Simulation summary

P-doped Σ7 (21-30)[0001] symmetric tilt grain boundary of hcp Ru, solute coverage of one atom per 0.61 nm² / r2SCAN (remark: this method missed its lab check) / segregation energy at the preferred site with respect to the substitutional position in bulk Ru (negative = exothermic) -2.17 eV